Computed values

B2CaO6Sn in R-3, no. 148 by r2SCAN meta-GGA => ΔHf -2.63 eV per atom
Sb4Zr5 in P63/mcm, no. 193 by r2SCAN, harmonic => min. optical phonon freq. at Γ (DFT-r2SCAN, neg. if imag.) 58 1/cm, highest zone-centre mode frequency from r²SCAN, neglecting LO–TO splitting 252 1/cm, ω_min at cell-doubling q-points (r2SCAN, negative if imaginary) 44 1/cm, r²SCAN minimum phonon frequency (negative if imaginary, otherwise set to 0) 0 1/cm, maximum phonon frequency (r2SCAN) 252 1/cm, average phonon frequency (r2SCAN) 139 1/cm
F6NaScTl2 in Fm-3m, no. 225 by AFQMC on cohesion (against r2SCAN) => ΔE_coh (AFQMC − DFT) 0.02 eV per atom
(1 1 1)-oriented CdCoGd4 surface in F-43m, no. 216 by r2SCAN meta-GGA => γ_surf 0.98 J/m2
ordered MgSe0.5S0.5 in R3m, no. 160 by the RPA on formation and cohesion (on r2SCAN's orbitals) => RPA atomization energy per atom 3.56 eV per atom, formation energy E_f at the RPA level -1.60 eV per atom
ordered Ge0.5Si0.5O2 in C2221, no. 20 by r2SCAN meta-GGA => incompressibility 19 GPa
SrIrF6 in R-3 by HSE06 hybrid DFT => theoretical smallest direct gap 2.20 eV
Fe4Ni5 in I4/mmm, no. 139 by r2SCAN meta-GGA => cell volume per atom 11.2 Å³ per atom
CoHf2In in Fm-3m, no. 225 by r2SCAN meta-GGA => largest site-resolved magnetic moment 1.89 μ_B, Js 0.00 T, absolute value of the spin polarization at EF 0.00 %, energetic preference for ferromagnetism over the lowest-lying alternative ordering -16 meV per magnetic atom
β-barium tetraborate by r2SCAN meta-GGA => incompressibility 174 GPa
MgMnO3 ilmenite by r2SCAN+U => decomposition energy per O2 released 2.64 eV per molecule, first-step weight loss due to O2 release 4.2 %
S2ScTl in P63/mmc, no. 194 by r2SCAN meta-GGA => energy to release solid elemental sulfur 1.70 eV per S atom, first-stage gravimetric sulfur release capacity 3.4 %